Calculated properties

At the r2SCAN+rVV10 level, a neutral Bi atom on Si's site in Cl-passivated Si(110) (1.25 nm² cell) (remark: includes the strain of a crowded layer) shows a mean length of the Bi atom's bonds to the host (in the top atomic layer) of 2.70 Å, a mean length of the Bi atom's bonds to the host (in the second atomic layer) of 2.68 Å, a mean length of the Bi atom's bonds to the host (in the third atomic layer) of 2.66 Å, a mean length of the Bi atom's bonds to the host (in the fourth atomic layer) of 2.65 Å, a mean length of the Bi atom's bonds to the host (in the sixth atomic layer) of 2.64 Å and a mean length of the Bi atom's bonds to the host (in the top atomic layer, without that site's Cl) of 2.65 Å.